- a-SiO₂ with an OH site density of 4.1 sites/nm², reaction Mo(CO)6 → Mo(CO)5* + CO at a full inhibitor layer of CF3COOH (bound by CF3COOH + OH* → C2O2F3* + H2O; 3.4 per nm²), supercell area 1.45 nm², p_gas = 10 Pa: transition-state theory on HSE06-D3(BJ)//r2SCAN+rVV10 (remark: not checked against measurements; an unconfirmed saddle; one patch of a glass that a learned potential made; the slab has a lower form; with estimated vibrations) log10[k(250 °C)/s⁻¹] for the adsorbed precursor state reacting -4.7
- Ir-for-Ta substitution in amorphous TaC, average over sites: RPBE on r2SCAN geometries (remark: not checked against measurements; a learned potential made the glass) substitutional formation energy referenced to bulk Ir and bulk Ta 1.83 eV
- bare monoclinic ZrO2(-111), F atom (bonded to Zr of the surface) of reacted hexafluorobutadiene (split into C4F4 (on O and Zr) and 2 × F (on Zr)), coverage 0.75 per nm²: r2SCAN ΔSCF on r2SCAN+rVV10 geometries (remark: not checked against measurements; other products may be lower) ΔBE(F 1s) vs. F bonded to C at 1.31 Å in C₄F₆(g) -5.99 eV, initial-state part of the F 1s shift (relative to F bonded to C in gaseous C4F6, 1.31 Å from its heavy neighbour) -3.88 eV, final-state (screening) part of the F 1s shift (relative to F bonded to C in gaseous C4F6, 1.31 Å from its heavy neighbour) -2.11 eV
- the gas-phase dissociation BF3⁻ → BF2 + F⁻: ωB97M-V//ωB97X-D3(BJ) (remark: not checked against measurements; the ion is at best metastable) dissociation energy at 0 K 3.42 eV
- gas-phase dissociation Te(NMe2)(OH) → Te(NMe2) + OH: PBE0-D3(BJ)//ωB97X-D3(BJ) (remark: not checked against measurements) 0 K bond dissociation energy 2.61 eV
- unterminated a-InGaZnO₄ slab, etch step *GaBr2 + HBr(g) → *GaBr2-Br + H (on 1 Br) (HBr splitting its H-Br bond; once the site has reacted with 2 HBr), at a site with one Ga that starts bonded to O at 1.86, O at 1.96, O at 2.01, O at 2.03 and Br at 2.36 Å, 1.16 nm² cell: r2SCAN+rVV10 (remark: one patch of a glass that a learned potential made; the reference surface relaxed to a lower form; the site starts with other ligands than the equation's; charges from the smooth valence density) q_Bader summed over the atoms from the gas (adsorbed product state) -0.32 e
- Si(100)-(2×1), with one OH and one H on each dimer, and every OH on the same side of the row, reaction O-H* + ZrCl4 → O-ZrCl3* + HCl (first ligand exchange), 1.18 nm² cell: r2SCAN+rVV10 (remark: this method missed its lab check on barriers) forward barrier from the adsorbed state 0.68 eV, ΔE‡ relative to separated reactants -0.59 eV, activation barrier for the reverse reaction, starting from the adsorbed products 0.12 eV, overall E_a (max. rise from any state to a later state, incl. desorption) 0.77 eV
- reaction RhCp(CO)2* + O* → Rh(cyclo[CCHCHCHCH])(CO)2* + OH* on Rh(111) precovered with 5.1 O per nm², 1.57 nm² surface supercell: harmonic transition-state theory on optB88-vdW//rev-vdW-DF2 (remark: the same calculation in rev-vdW-DF2 missed its lab check on clean surfaces' barriers; may be too fast, as any rise to the separated fragments isn't counted) lg(k_f/s⁻¹) at 200 °C, site-normalised, unit coverages -4.8, lg(k_f/s⁻¹) at 300 °C, site-normalised, unit coverages -1.7, lg(k_f/s⁻¹) at 400 °C, site-normalised, unit coverages 0.5
- clean Ru(0001), Cl atom (bonded to Zr, and to 2 Ru of the surface; one of 2 alike) of intact adsorbed ZrCl4, at a coverage of 0.99/nm²: PBEsol ΔSCF on r2SCAN+rVV10 geometries (remark: not checked against measurements) ΔBE(Cl 2p3/2) vs. Cl bonded to Zr in ZrCl₄(g) (adsorbate-free surface work function Φ added) -1.76 eV
- hydroxylated rutile SnO₂(110) with 4.7 on-top OH and 4.7 bridging OH per square nanometre, reaction OH* + CF3COOH → O2CCF3* + H2O (surface group's replacement), surface cell area 1.29 nm²: r2SCAN+rVV10 (remark: not checked against measurements; sensitive to the slab's thickness) E_a (relative to the adsorbed state) 0.88 eV, apparent activation energy (TS relative to the separated reactants) -0.01 eV, E_a,rev (from adsorbed products) 0.81 eV
- Si(001)–SiO₂ interface, O atom (bonded to 2 Si at 1.61 to 1.62 Å with an angle of 139°; 5.7 Å into the amorphous SiO2 from the interface) in a stack: hybrid DFT (HSE06) (remark: one small model of the interface) ground-state IAO charge of O -0.93 e
- amorphous indium gallium zinc oxide with an atomic ratio of In:Ga:Zn = 4:2:3, O atom (bonded to 1 In and 2 Zn; 3.23 Å from the defect) at an O vacancy holding one H (charge +1; as H on metal; the missing O was bonded to 2 In and 2 Zn; nearest metals Zn at 1.8 Å, Zn at 1.9 Å, In at 2.0 Å, In at 2.6 Å and In at 3.7 Å): HSE06 on r2SCAN geometries (remark: such values missed their lab check; a learned potential made the glass) ¹⁷O C_Q 5.74 MHz